First-principles data

DFT (PBEsol) predicts that wurtzite AlN with B on 4.17% of the cation sites and Gd on 4.17% of the cation sites (stress-free, one quasi-random Al44B2Gd2N48 cell) (remark: the same calculation in r2SCAN+rVV10 missed its lab check) has an electromechanical coupling kt² of 7.4 %. r2SCAN-D4//ωB97X-D3(BJ) gives the gas-phase dissociative electron attachment e⁻ + OSiMe3 → Si(O)Me2⁻ + CH3 (parent molecule: trimethylsiloxyl radical) (remark: not checked against measurements) a thermochemical threshold energy at 0 K of 0.58 eV. LAK on r2SCAN geometries predicts that an O atom (bonded to 1 In and 3 Ga; 3.80 Å from the defect) at interstitial H (charge +1; as a hydroxyl; nearest metals Ga at 2.3 Å, Ga at 2.5 Å, In at 3.2 Å, Ga at 3.4 Å and In at 3.5 Å) in non-crystalline InGaZnO4 formed by cooling at 270 kelvin per picosecond (remark: such values missed their lab check; a learned potential made the glass; includes a lasting rearrangement of the glass) has a quadrupole coupling C_Q of ¹⁷O of -3.10 MHz. rev-vdW-DF2 gives the reaction SiHI2* → SiI2* + H* on Ru/Si-terminated CsCl-type RuSi(110) a Si-H distance in the transition state (breaking bond) of 3.46 Å, a magnitude of the transition state's imaginary frequency (rigid slab) of 464 cm-1, a net Bader charge on the adsorbate in the transition state of -0.03 e and a zero-point correction to the forward barrier of -0.09 eV. ωB97M-V//ωB97X-D3(BJ) gives the vapor-phase ligand metathesis of TaF5 with SiH2Cl2 giving TaHF4 and SiHCl2F (remark: not checked against measurements) an activation enthalpy at 298 K (from separated reactants, singlet path) of 58.9 kJ/mol. r2SCAN meta-GGA gives an added O atom (bonded to 4 W at 1.95 to 2.12 Å; in the electrode's outer plane that the polarization points away from) at interstitial O (in the electrode's outer plane that the polarization points away from) in a stack of orthorhombic-phase Hf0.5Zr0.5O2 layer contacted on both sides by W(001), with oxygen added at 6.0 atoms nm⁻² (remark: one small model of the interface; the stack has a lower, rebuilt form) a Bader charge of O (ground state) of -1.25 e. scalar-relativistic r2SCAN predicts that the isolated neutral N–Tl diatomic system (vs. Ecm, classical scattering on the repulsive part of V(r), lowest state found) (remark: not checked against measurements) has a momentum-transfer cross section (at 100 eV) of 3.06 Å², a momentum-transfer cross section (at 300 eV) of 1.84 Å², a momentum-transfer cross section (at 1000 eV) of 0.941 Å² and a momentum-transfer cross section (at 3000 eV) of 0.447 Å². B2GP-PLYP-D3(BJ)//ωB97X-D3(BJ) gives gaseous MoO (name: molybdenum monoxide) (remark: the triplet is spin-contaminated, so the true gap may differ much) an electronic energy of the triplet relative to the quintet of 0.27 eV. HSE06 hybrid DFT gives an N vacancy near the interface of SiO2 on GaN(1-100) (3.4 Å into the GaN from interface 2, at a site bonded to 4 Ga) (remark: one site in one model; a metastable level; this method missed its lab check) a transition level above valence band of GaN (+3/+2) of 0.63 eV, a transition level below conduction band of GaN (+3/+2) of 2.59 eV, a transition level above valence band of amorphous SiO2 (+3/+2) of 1.90 eV, a transition level below conduction band of amorphous SiO2 (+3/+2) of 5.58 eV, a transition level above valence band of GaN (+2/+1) of 0.49 eV and a transition level below conduction band of GaN (+2/+1) of 2.72 eV. r2SCAN meta-GGA predicts that tetragonal TlCu2Se2 (I4/mmm, no. 139) (relaxed using the r2SCAN functional) has a ballistic conductance per area (across the (001) plane) of 0.163 ×10¹⁵ S/m², a ballistic conductance per area (across the (100) plane) of 0.391 ×10¹⁵ S/m², a ballistic conductance per area (across the (110) plane) of 0.389 ×10¹⁵ S/m², a ballistic conductance per area (across the (101) plane) of 0.380 ×10¹⁵ S/m² and a ballistic conductance per area (across the (111) plane) of 0.385 ×10¹⁵ S/m². DD-RSH-CAM gives C on Zn's site in ZnTe (F-43m) (remark: spin-orbit coupling matters here, and is left out) a transition level above valence band (-2/-3) of 2.04 eV and a transition level below conduction band (-2/-3) of 0.76 eV. HSE06 on r2SCAN geometries predicts that an O atom (bonded to 3 Ga; 3.19 Å from the defect) at interstitial H (charge -1; as a hydroxyl; nearest metals Ga at 2.5 Å, Ga at 2.5 Å, Zn at 2.9 Å, Ga at 3.0 Å and Ga at 3.2 Å) in a-Ga-Zn-O (cation ratio Ga:Zn = 2:1) (remark: such values missed their lab check; a learned potential made the glass; metals trap two of the electrons, and in HSE06 such forms are almost never as stable as charge +1; includes a lasting rearrangement of the glass) has a quadrupole coupling C_Q of ¹⁷O of 5.42 MHz. B3LYP-D4/C-PCM predicts that the second activated complex formed as water breaks the Si–N bond of Si(NH2)3-N(SiH3)2 (a cluster mimicking silicon nitride) with the help of H2SO4 in an aqueous medium (3 further explicit waters, etchant at 1 mol/L, its parts already together, associative path; at this point: H transfer) has a Si-N distance (bond to the leaving group) of 1.742 Å and a magnitude of the imaginary frequency of 682 cm-1. r2SCAN ΔSCF gives a Zn atom (neighbours O at 1.90, 1.96, 2.00, 2.14 and 2.46 Å; nearest metal In at 2.90 Å) in amorphous indium gallium zinc oxide with an atomic ratio of In:Ga:Zn = 10:1:1 (pristine, quenched model 1) (remark: not checked against measurements; a learned potential made the glass) a core-level Zn 2p binding-energy shift (relative to its element's mean in the defect-free film) of -0.20 eV. transition-state theory on ωB97M-V//r2SCAN+rVV10 predicts that the reaction O-H* + Ru(tmm)(CO)3 → O-Ru(CO)3(tmm·H)* (Ru(tmm)(CO)3 = tricarbonyl(trimethylenemethane)ruthenium) at a full inhibitor layer of acetylacetone (enol) (bound by Hacac + OH* → C5H7O2* + H2O; 3.6 per nm²), less one molecule per cell, on amorphous Al2O3 film surface with an areal OH density of 7.2/nm² (1.11 nm² supercell, gas pressure 10 Pa) (remark: not checked against measurements; an unconfirmed saddle; one patch of a glass that a learned potential made; the product can fall back, so it assumes a further step that takes 1 s; the slab has a lower form; with estimated vibrations) has a log10 of the net rate per site in s⁻¹, ignoring competing reactions (150 °C) of -18.4, a log10 of the net rate per site in s⁻¹, ignoring competing reactions (250 °C) of -16.6 and a log10 of the net rate per site in s⁻¹, ignoring competing reactions (350 °C) of -16.2. r2SCAN+rVV10 predicts that single Ti atom on free-standing ML 1H-MoS2 with a pair of nearest-neighbour vacant S columns (remark: this method missed its lab check) has a binding energy (at its deepest site, against the free atom, positive if bound) of 5.43 eV, an energy relative to the free atom (at the transition state for passing through) of -3.55 eV, an energy relative to bulk Ti (at its deepest site) of -0.55 eV, an energy relative to bulk Ti (at the transition state for passing through) of 1.32 eV, an energy relative to an adatom on the pristine sheet (at its deepest site) of -2.99 eV and an energy relative to an adatom on the pristine sheet (at the transition state for passing through) of -1.11 eV. rev-vdW-DF2//r2SCAN+rVV10 predicts that the etch step (*O)2(*SiH)SiF + HF(g) + H2O(g) → (*O)(*SiH)SiF2 + *OH + H2O(g) (HF breaking the Si-O back bond, with H2O as the proton's relay; O inserted in two of its back bonds) on Si(100)-(2×1), with one H on each dimer atom (1.18 nm² cell) (remark: r2SCAN+rVV10 missed its lab check on barriers) has an activation barrier (from the adsorbed state) of 0.69 eV, a transition-state energy (relative to the separated reactants) of -0.14 eV and a reverse barrier (from the adsorbed products) of 0.73 eV. HSE06 on r2SCAN geometries predicts that an In atom (bonded to 5 O at 2.08 to 2.33 Å) in a-In-Ga-O (cation ratio In:Ga = 2:1) (pristine, quenched model 1) (remark: such values missed their lab check, which had only other elements; a learned potential made the glass) has a quadrupole coupling C_Q of ¹¹⁵In of -230 MHz. B2GP-PLYP-D3(BJ)//ωB97X-D3(BJ) predicts that dissociative ionization of gaseous FeCl(CO)3 to FeCl(CO)2⁺ + CO + 2e⁻ by electron impact (remark: not checked against measurements; a ground state's spin is unsure) has a thermochemical threshold energy at 0 K of 9.14 eV. rev-vdW-DF2 gives dissociation of adsorbed CH2NCH2 into adsorbed CH2NCH and an adsorbed H atom on Ni-terminated δ-Ni2Si(100) (axes b < a < c) a C-H distance in the transition state (breaking bond) of 1.91 Å, a magnitude of the transition state's imaginary frequency (rigid slab) of 413 cm-1, a net Bader charge on the adsorbate in the transition state of -0.47 e and a zero-point correction to the forward barrier of -0.16 eV. PBEsol ΔSCF on r2SCAN+rVV10 geometries predicts that a C atom (bonded to 4 C; C-C 1.53 to 1.54 Å) of gaseous 2,2,6,6-tetramethyl-3,5-heptanedione (enol) (Hthd) (isolated molecule) has a core-level C 1s binding energy (from the vacuum level, calibrated to one measured line) of 290.85 eV and a core-level C 1s binding-energy shift (relative to C bonded to 4 H in gaseous CH4) of 0.01 eV. DD-r2SCAN predicts that interstitial Pt in alpha-quartz SiO2 (P3221) (net spin 1 μB at charge -1 and 0 μB at charge -2, in a metastable form at charge -1) (remark: one charge is never the lowest (negative U); such values missed their lab check) has an emission width at 0 K (electron capture at charge -1) of 0.55 eV and an emission width at 0 K (hole capture at charge -2) of 0.53 eV. rev-vdW-DF2 gives the reaction CH2CCHC(CH2)O* → CH2C(O)CHCCH* + H* on Mo(110) (remark: not checked against measurements) a reaction energy (each species adsorbed separately) of -0.79 eV. r2SCAN meta-GGA gives wurtzite AlN with Ga on 4.17% of the cation sites and Lu on 4.17% of the cation sites (stress-free, one quasi-random Al44Ga2Lu2N48 cell, single domain) (remark: the same calculation in r2SCAN+rVV10 missed its lab check) a piezoelectric constant d33 of 5.5 pm/V, a piezoelectric constant d31 of -2.3 pm/V, a piezoelectric constant d15 of -2.7 pm/V and a piezoelectric constant d33,f of a clamped film (along c) of 4.14 pm/V.